Formula, Case, Theory, Remark, Result
amorphous 10:1:1 indium-gallium-zinc oxide, "In atom (with a share of the trapped electrons; neighbours O at 2.16, 2.17, 2.35 and 2.48 Å; nearest metal Zn at 2.57 Å; 2.58 Å from the defect) at interstitial H (charge -1; as a hydroxyl; nearest metals In at 2.6 Å, Ga at 2.6 Å, Ga at 2.8 Å, In at 2.8 Å and In at 3.1 Å)", r2SCAN, "a learned potential made the glass; it may ionize in a larger cell; metals trap two of the electrons, and in HSE06 such forms are almost never as stable as charge +1; includes a lasting rearrangement of the glass", Δns in the atomic sphere relative to the same atom without the defect 0.17
gas-phase dissociative ionization e⁻ + ZnEt(NCO) → Zn(NCO)⁺ + C2H5 + 2 e⁻, -, PBE0-D3(BJ)//ωB97X-D3(BJ), not checked against measurements, 0 K thermochemical threshold energy 11.87 eV